Calculated properties

When the (101̄0) surface of In₂S₃ (indium sulfide) [R3̄c, #167] (thickness t = 3.8 Å) is calculated with PBEsol+D3(BJ) (remark: doubtful: it includes the strain energy of another functional's geometry), the specific surface energy is 0.56 J m⁻².
We ran r2SCAN+SOC on the ZnRuBaP(100) surface [P4/nmm, #129] (thickness t = 4.0 Å) (remark: doubtful: it includes the strain energy of another functional's geometry) and found that its specific surface energy is 1.03 J m⁻².
We ran PET-MAD-S 1.6 (machine-learned potential) on the Cu₇Nb₆(101̄1) surface [R3̄m, #166] (thickness t = 12.6 Å) and found that its specific surface energy is 2.37 J m⁻².
When the ordered CdS₀.₈Te₀.₂(100) surface [I4̄m2, #119] (thickness t = 8.5 Å) is calculated with PET-MAD-S 1.6 (machine-learned potential), the specific surface energy is 0.38 J m⁻².
We ran r2SCAN+SOC on the (100) surface of CaPd2GeSi [I4mm] (8.4 Å film) and found that its specific surface energy is 1.18 J m⁻².
We ran DFT-PBEsol on the ordered CoGa₀.₅Al₀.₅(110) surface [Fm3̄m, #225] (thickness t = 6.0 Å) and found that its specific surface energy is 2.13 J m⁻².
When the SnY₂C(112̄0) surface [P6₃/mmc, #194] (thickness t = 7.2 Å) is calculated with PET-OMat-S (machine-learned potential), the specific surface energy is 0.85 J m⁻².
When the TcCs₂Br₄I₂(100) surface [I4/mmm, #139] (thickness t = 3.9 Å) is calculated with DFT-r2SCAN, the specific surface energy is 0.13 J m⁻².
We ran MS-PBEl on the Al₂AuTi₃(010) surface [Cmmm, #65] (thickness t = 11.7 Å) (remark: doubtful: it includes the strain energy of another functional's geometry) and found that its specific surface energy is 1.86 J m⁻².
When the (11-20) surface of BaOsF6 [R-3m] (3.8 Å film) is calculated with r2SCAN+rVV10 (remark: doubtful: it includes the strain energy of another functional's geometry), the specific surface energy is 0.38 J m⁻².
We ran DFT-r2SCAN on the Ga₃CuEu(100) surface [I4mm, #107] (thickness t = 4.2 Å) (remark: not the ground state) and found that its specific surface energy is 1.10 J m⁻².
We ran PET-OMat-S (machine-learned potential) on the Sn₂Pd₁₃(010) surface [P1̄, #2] (thickness t = 11.9 Å) and found that its specific surface energy is 1.38 J m⁻².
We ran DFT-PBEsol on the Ru₅Ta(101̄0) surface [P6̄2m, #189] (thickness t = 4.1 Å) and found that its specific surface energy is 3.27 J m⁻².
When the ZnIr₂V(110) surface [P4/mmm, #123] (thickness t = 3.9 Å) is calculated with DFT-r2SCAN, the specific surface energy is 2.58 J m⁻².
We ran vdW-DF3-opt1 on the MoVNb₂(110) surface [F4̄3m, #216] (thickness t = 4.5 Å) (remark: doubtful: it includes the strain energy of another functional's geometry) and found that its specific surface energy is 2.54 J m⁻².
When the MoTa₂Ti₆(0001) surface [P3̄, #147] (thickness t = 5.6 Å) is calculated with EAM (force field) (remark: doubtful), the specific surface energy is 1.86 J m⁻².